First-principles data

Q: What does HSE06 give for SrMn3InAl7Te16 (space group P1)?
A: The magnetic energy difference ΔE = E_other − EFM (lowest-energy other order) is -4 meV per magnetic atom.

Q: What does r2SCAN+U give for HfVO3 (space group R-3, No. 148)?
A: The magnetic energy difference ΔE = E_other − EFM (lowest-energy other order) is -113 meV per magnetic atom.